Calculated properties

[r²SCAN-D4/SMD//B3LYP-D4 with no outer waters] reaction of [Mn(H₂O)₆]²⁺ with C₂H₂N₃⁻ in water to give [Mn(C₂H₂N₃)(H₂O)₅]⁺ and H₂O, ligand, in any protonation state: 1,2,4-triazole (remark: the same calculation in ωB97M-V/SMD missed its lab check; the method's mean absolute error on like measurements is 8.8 log units): decadic logarithm of the complexation constant at 25 °C = 8.7
[PBE0-D3(BJ)/SMD//B3LYP-D4 with no outer waters] aqueous-phase ligand substitution [Ni(H₂O)₆]²⁺ + CO₃²⁻ → [Ni(CO₃)(H₂O)₄] + 2 H₂O, ligand, in any protonation state: carbonate (remark: the same calculation in ωB97M-V/SMD missed its lab check; the method's mean absolute error on like measurements is 8.8 log units): decadic logarithm of the complexation constant at 25 °C = 17.7
[r²SCAN-D4/SMD//B3LYP-D4 with 12 explicit outer waters] the aqueous equilibrium [Cu(H2O)6]²⁺ + C3H3N2⁻ ⇌ [Cu(C3H4N2)(OH)(H2O)3]⁺ + 2 H2O, ligand, in any protonation state: imidazole (remark: the same calculation in ωB97M-V/SMD missed its lab check; the method's mean absolute error on like measurements is 1.9 log units): decadic logarithm of the complexation constant at 25 °C = 16.7
[r²SCAN-D4/SMD//B3LYP-D4 with no outer waters] [Cr(H₂O)₆]³⁺(aq) + C₃H₄N₂(aq) ⇌ [Cr(C₃H₄N₂)(H₂O)₅]³⁺(aq) + H₂O, ligand, in any protonation state: pyrazole (remark: the same calculation in ωB97M-V/SMD missed its lab check; the method's mean absolute error on like measurements is 8.8 log units): decadic logarithm of the complexation constant at 25 °C = 4.2
[ωB97M-V/SMD//B3LYP-D4 with 12 explicit outer waters plus a DLPNO-CCSD(T) correction found without them] the aqueous equilibrium [Cu(H2O)4]⁺ + C2H3N3 ⇌ [Cu(C2H3N3)(H2O)2]⁺ + 2 H2O, ligand, in any protonation state: 1,2,3-triazole (remark: the same calculation in ωB97M-V/SMD missed its lab check; the method's mean absolute error on like measurements is 2.3 log units): decadic logarithm of the complexation constant at 25 °C = 6.4
[PBE0-D3(BJ)/SMD//B3LYP-D4 with 12 explicit outer waters] conversion of aqueous [Co(H₂O)₆]²⁺ to [Co(C₆H₄NO₂)(H₂O)₄]⁺ with uptake of one C₆H₄NO₂⁻ and loss of 2 H₂O, ligand, in any protonation state: picolinate (remark: the same calculation in ωB97M-V/SMD missed its lab check; the method's mean absolute error on like measurements is 2.2 log units): decadic logarithm of the complexation constant at 25 °C = 11.4
[r²SCAN-D4/SMD//B3LYP-D4 with 12 explicit outer waters] the aqueous equilibrium [ZnF(H2O)5]⁺ + F⁻ ⇌ [ZnF2(H2O)4] + H2O (remark: the same calculation in ωB97M-V/SMD missed its lab check; the method's mean absolute error on like measurements is 1.9 log units): decadic logarithm of the complexation constant at 25 °C = -0.1
[PBE0-D3(BJ)/SMD//B3LYP-D4 with 12 explicit outer waters] aqueous-phase equilibrium with reactants [Ag(H₂O)₄]⁺ + C₂H₃N₃ and products [Ag(C₂H₃N₃)(H₂O)₂]⁺ + 2 H₂O, ligand, in any protonation state: 1,2,4-triazole (remark: the same calculation in ωB97M-V/SMD missed its lab check; the method's mean absolute error on like measurements is 2.2 log units): decadic logarithm of the complexation constant at 25 °C = 0.2
[PBE0-D3(BJ)/SMD//B3LYP-D4 with 12 explicit outer waters] [Fe(H₂O)₆]³⁺(aq) + C₅H₅N(aq) ⇌ [Fe(C₅H₅N)(H₂O)₅]³⁺(aq) + H₂O, ligand, in any protonation state: pyridine (remark: the same calculation in ωB97M-V/SMD missed its lab check; the method's mean absolute error on like measurements is 2.2 log units): decadic logarithm of the complexation constant at 25 °C = 1.7
[PBE0-D3(BJ)/SMD//B3LYP-D4 with 12 explicit outer waters] C₂H₄NO₂⁻ binding to [Fe(H₂O)₆]³⁺ in water to give [Fe(C₂H₄NO₂)(H₂O)₄]²⁺ with release of 2 H₂O, ligand, in any protonation state: acetohydroxamate (remark: the same calculation in ωB97M-V/SMD missed its lab check; the method's mean absolute error on like measurements is 2.2 log units): decadic logarithm of the complexation constant at 25 °C = 13.0
[ωB97M-V/SMD//B3LYP-D4 with no outer waters] [Mn(H₂O)₆]²⁺ + NH₃ = [Mn(NH₃)(H₂O)₆]²⁺ (aqueous) (remark: this method missed its lab check; the method's mean absolute error on like measurements is 8.1 log units): decadic logarithm of the complexation constant at 25 °C = 0.0, standard Gibbs free energy of reaction at 25 °C = -0.1 kJ mol⁻¹
[LC-ωPBE-D3(BJ)/SMD//B3LYP-D4 with no outer waters] the aqueous equilibrium [Zn(H2O)6]²⁺ + C2O4²⁻ ⇌ [Zn(C2O4)(H2O)4] + 2 H2O, ligand, in any protonation state: oxalate (remark: the same calculation in ωB97M-V/SMD missed its lab check; the method's mean absolute error on like measurements is 8.8 log units): decadic logarithm of the complexation constant at 25 °C = 13.7
[PBE0-D3(BJ)/SMD//B3LYP-D4 with 12 explicit outer waters] conversion of aqueous [Co(H₂O)₆]²⁺ to [Co(NO₂)(H₂O)₄]⁺ with uptake of one NO₂⁻ and loss of 2 H₂O, ligand, in any protonation state: nitrite (remark: the same calculation in ωB97M-V/SMD missed its lab check; the method's mean absolute error on like measurements is 2.2 log units): decadic logarithm of the complexation constant at 25 °C = 3.0
[LC-ωPBE-D3(BJ)/SMD//B3LYP-D4 with no outer waters] the aqueous equilibrium [La(H2O)9]³⁺ + C3H2O4²⁻ ⇌ [La(C3H2O4)(H2O)8]⁺ + H2O, ligand, in any protonation state: malonate (remark: the same calculation in ωB97M-V/SMD missed its lab check; the method's mean absolute error on like measurements is 8.8 log units): decadic logarithm of the complexation constant at 25 °C = 8.2
[r²SCAN-D4/SMD//B3LYP-D4 with 12 explicit outer waters] aqueous complexation reaction [PtCl(H₂O)₃]⁺ + Cl⁻ = [PtCl₂(H₂O)₂]⁰ + H₂O (remark: the same calculation in ωB97M-V/SMD missed its lab check; the method's mean absolute error on like measurements is 1.9 log units): decadic logarithm of the complexation constant at 25 °C = 3.5
[PBE0-D3(BJ)/SMD//B3LYP-D4 with 12 explicit outer waters] the aqueous equilibrium [Ir(H2O)6]³⁺ + Cl⁻ ⇌ [IrCl(H2O)5]²⁺ + H2O (remark: the same calculation in ωB97M-V/SMD missed its lab check; the method's mean absolute error on like measurements is 2.2 log units): decadic logarithm of the complexation constant at 25 °C = 3.7
[ωB97M-V/SMD//B3LYP-D4 with no outer waters] the aqueous equilibrium [Sn(H2O)5]²⁺ + C2H4O7P2⁴⁻ ⇌ [Sn(C2H4O7P2)(H2O)2]²⁻ + 3 H2O, ligand, in any protonation state: 1-hydroxyethane-1,1-diphosphonate (remark: this method missed its lab check; the method's mean absolute error on like measurements is 8.1 log units): decadic logarithm of the complexation constant at 25 °C = 40.5, standard Gibbs free energy of reaction at 25 °C = -231.2 kJ mol⁻¹
[ωB97M-V/SMD//B3LYP-D4 with 12 explicit outer waters] [Ga(H₂O)₆]³⁺(aq) + C₃H₃NS(aq) ⇌ [Ga(C₃H₃NS)(H₂O)₅]³⁺(aq) + H₂O, ligand, in any protonation state: thiazole (remark: this method missed its lab check; the method's mean absolute error on like measurements is 1.8 log units): decadic logarithm of the complexation constant at 25 °C = 6.1, standard Gibbs free energy of reaction at 25 °C = -34.6 kJ mol⁻¹
[DLPNO-CCSD(T)/CBS//B3LYP-D4 plus ωB97M-V/SMD solvation with no outer waters] formation of [In(SO₄)(H₂O)₅]⁺ and H₂O from [In(H₂O)₆]³⁺ and SO₄²⁻ in aqueous solution, ligand, in any protonation state: sulfate (remark: the same calculation in ωB97M-V/SMD missed its lab check; the method's mean absolute error on like measurements is 9.5 log units): decadic logarithm of the complexation constant at 25 °C = 17.2
[ωB97M-V/SMD//B3LYP-D4 with 12 explicit outer waters] displacement of 2 H₂O from [Mn(H₂O)₆]²⁺(aq) by C₂H₈N₂(aq) to form [Mn(C₂H₈N₂)(H₂O)₄]²⁺(aq), ligand, in any protonation state: ethylenediamine (remark: this method missed its lab check; the method's mean absolute error on like measurements is 1.8 log units; a structure keeps a stray imaginary mode): decadic logarithm of the complexation constant at 25 °C = 6.8, standard Gibbs free energy of reaction at 25 °C = -39.0 kJ mol⁻¹
[ωB97M-V/SMD//B3LYP-D4 with no outer waters] aqueous equilibrium [Cu(CN)2(H2O)2]⁻ + CN⁻ ⇌ [Cu(CN)3]²⁻ + 2 H2O, ligand, in any protonation state: cyanide (remark: this method missed its lab check; the method's mean absolute error on like measurements is 8.1 log units): decadic logarithm of the complexation constant at 25 °C = 8.7, standard Gibbs free energy of reaction at 25 °C = -49.7 kJ mol⁻¹
[PBE0-D3(BJ)/SMD//B3LYP-D4 with 12 explicit outer waters] the aqueous equilibrium [CoF4(H2O)2]⁻ + F⁻ ⇌ [CoF5(H2O)]²⁻ + H2O (remark: the same calculation in ωB97M-V/SMD missed its lab check; the method's mean absolute error on like measurements is 2.2 log units; a species may have a lower form): decadic logarithm of the complexation constant at 25 °C = -2.8
[r²SCAN-D4/SMD//B3LYP-D4 with no outer waters] reaction of [Fe(H₂O)₆]²⁺ with CN⁻ in water to give [Fe(CN)(H₂O)₅]⁺ and H₂O, ligand, in any protonation state: cyanide (remark: the same calculation in ωB97M-V/SMD missed its lab check; the method's mean absolute error on like measurements is 8.8 log units): decadic logarithm of the complexation constant at 25 °C = 11.1
[ωB97M-V/SMD//B3LYP-D4 with 12 explicit outer waters plus a DLPNO-CCSD(T) correction found without them] conversion of aqueous [Sn(H₂O)₅]²⁺ to [Sn(C₂H₄NO₂)(H₂O)₂]⁺ with uptake of one C₂H₄NO₂⁻ and loss of 3 H₂O, ligand, in any protonation state: glycinate (remark: the same calculation in ωB97M-V/SMD missed its lab check; the method's mean absolute error on like measurements is 2.3 log units): decadic logarithm of the complexation constant at 25 °C = 8.6